First-principles data

r2SCAN-D4//ωB97X-D3(BJ) run on the gas-phase dissociative ionization e⁻ + AsOI2 → AsI2⁺ + O + 2 e⁻ (remark: not checked against measurements) finished: Eth (thermochemical, 0 K) = 11.68 eV
r2SCAN with semicore states run on amorphous In2O3, O atom (bonded to 4 In at 2.15 to 2.60 Å), quenched sample no. 1, free of defects (remark: such values missed their lab check; a learned potential made the glass) finished: C_Q (e²qQ/h) of ¹⁷O = 3.40 MHz
transition-state theory with Eckart tunneling on PBE0-D3(BJ)//ωB97X-D3(BJ) run on reaction of WCl6 with HI to form WCl5I and HCl in the gas phase (remark: the same calculation in ωB97M-V missed its lab check on rates) finished: log10 of the high-pressure-limit rate constant (cm³ molecule⁻¹ s⁻¹) at 100 °C = -28.9, log10 of the high-pressure-limit rate constant (cm³ molecule⁻¹ s⁻¹) at 200 °C = -25.4, log10 of the high-pressure-limit rate constant (cm³ molecule⁻¹ s⁻¹) at 300 °C = -23.0, log10 of the high-pressure-limit rate constant (cm³ molecule⁻¹ s⁻¹) at 400 °C = -21.3
TASK on r2SCAN geometries run on SiGe (F-43m) with C on 6.25% of the Si sites (1.5×10²¹ cm⁻³), ordered alloy, periodic array of neutral dopants, at the undoped r2SCAN lattice, no spin-orbit coupling (remark: the same calculation in HSE06 missed its lab check; other states lie between the host-like edges) finished: calculated dopant-induced band-gap change ΔEg between host-derived band edges = 0.008 eV
PBE0-D3(BJ)//ωB97X-D3(BJ) run on TaF3(NH2)(g) dissociating to TaF3(g) and NH2(g) (remark: not checked against measurements) finished: bond dissociation energy D_0 = 3.79 eV
ωB97X-D3(BJ) run on insertion channel of the gas-phase SiH2 + TiBr4 reaction leading to Ti(SiH2Br)Br3 finished: 298 K reaction entropy at 1 bar = -136.9 J/(mol K), vibrational zero-point term in ΔrH = 15.3 kJ mol⁻¹
ωB97M-V//ωB97X-D3(BJ) run on gaseous LiCl, name: lithium chloride (remark: not checked against measurements) finished: vertical ionisation energy (VIE) = 9.98 eV, adiabatic ionization energy = 9.68 eV, vertical electron affinity = 0.38 eV, VDE (anion) = 0.46 eV
a mean-field microkinetic model on optB88-vdW//rev-vdW-DF2 (worse than guessing on published processes) run on thermal ALD of CuAl2 on Al-terminated θ-CuAl2(001) from Cu(P(CH3)3)Cp, then Al(C2H5)3, doses: 10 Pa for 2 s then 100 Pa for 10 s, with 5 s purges (remark: this model missed its lab check; the precursor already loosens a ligand as it lands; the model has no sink for the precursor's carbon, so any that stays limits growth; saturation is unsure, as dense layers rebuild the surface; self-limited growth, off the film's composition, with solid C favoured) finished: net Al gain per ALD cycle at a substrate temperature of 100 °C = 0.00 atoms/nm², net Cu gain per ALD cycle at a substrate temperature of 100 °C = 0.51 atoms/nm², net Al gain per ALD cycle at a substrate temperature of 200 °C = 0.063 atoms/nm², net Cu gain per ALD cycle at a substrate temperature of 200 °C = 0.95 atoms/nm²
r2SCAN+rVV10//rev-vdW-DF2 run on MoOCl4 on C2H5-precovered Mo(110) (3.6 C2H5/nm²), simulation cell of 1.12 nm² in the surface plane (remark: the same calculation in rev-vdW-DF2 missed its lab check on clean surfaces; the layer rearranges into a higher form than its reference, and a lower one may exist; an adsorbed state may be short-lived; it may split as it lands) finished: binding energy to the surface (negative if bound) = -6.23 eV, adsorption energy relative to that on the clean surface (positive = destabilized) = 0.57 eV
RPBE on rescaled rev-vdW-DF2 geometries run on As_Cu defect 3.6 Å below the Cu(100) surface (remark: the same calculation in rev-vdW-DF2 missed its lab check on pure metals) finished: ΔE_sub (As from AsH3(g) − 3/2 H2(g), Cu to Cu(s)) = -0.13 eV, segregation energy ΔE_seg referenced to a like site 5.4 Å beneath the surface (negative values favour this site) = 0.04 eV
RPBE//rev-vdW-DF2 run on reaction chain-C6* → CCCC* + C2* on Si-terminated IrSi(011) (axes b < a < c), chain-C6: a chain of bare carbon atoms (remark: not checked against measurements) finished: energy change of the surface reaction, each species adsorbed on its own = 0.80 eV
scalar-relativistic r2SCAN run on isolated neutral Ti–Cd diatomic system, unrestricted formalism, lowest electronic state obtained finished: excess of α over β electrons at an interatomic distance of 0.3 Å = 0.00, excess of α over β electrons at an interatomic distance of 0.35 Å = 0.00, excess of α over β electrons at an interatomic distance of 0.4 Å = 2, excess of α over β electrons at an interatomic distance of 0.45 Å = 2, excess of α over β electrons at an interatomic distance of 0.5 Å = 2, excess of α over β electrons at an interatomic distance of 0.6 Å = 4
ωB97X-D3(BJ) run on reactant complex of the gas-phase insertion Pt(MeCp)(CH3)3 + SiH2 → Pt(SiH2CH3)(MeCp)(CH3)2, multiplicity: singlet finished: entropy relative to the separated reactants at 298 K and 1 bar = -187.6 J/(mol K), Hirshfeld fragment charge (first reactant) = 0.24 e
HSE06 run on zircon-type HfSiO4, phosphorus-for-silicon substitution, charge 0, spin 1/2, about C2 symmetry, nucleus: O with 1 Si at 1.63 Å and 2 Hf at 2.12 to 2.26 Å, 3.31 Å from the atom with the most spin, mean of 2 alike (remark: this charge is never the stable one) finished: local p-channel spin population (PAW-sphere projection) = 0.003 electrons
ωB97M-V//ωB97X-D3(BJ) run on non-resonant production of the C⁺/F⁻ ion pair by electron impact on gaseous CF (remark: not checked against measurements) finished: Eth (thermochemical, 0 K) = 13.71 eV
optB88-vdW//r2SCAN+rVV10 run on a-HfO2 (6.7 OH/nm²), reaction MoCl5 → MoCl4* + Cl* at a full inhibitor layer of ethanol (bound by EtOH + OH* → C2H5O* + H2O; 5.9 per nm²), lateral cell area: 1.19 nm² (remark: not checked against measurements; from a constrained structure, not a true saddle; one patch of a glass that a learned potential made) finished: apparent barrier (transition state vs. separated reactants) = 0.66 eV, ΔE‡ (from the adsorbed state) = 1.57 eV, change in transition-state energy due to the inhibitor (inhibited − uninhibited, most favorable site on each) = 3.02 eV